Formula, Symmetry, System, Functional, E_form of ionized Zr at the CBM [eV]
Al2SbAs, "P-4m2, no. 115", Zr replacing Al (ZrAl), "derived from HSE06, and from the study of a defect (r2SCAN+rVV10, against HSE06's band edges)", 2.90
InAlN2, "Cm, no. 8", Zr replacing Al (ZrAl), "derived from HSE06, and from a hydrogen-like model (on r2SCAN+rVV10's band mass), and from the study of a defect (r2SCAN+rVV10, against HSE06's band edges)", 0.59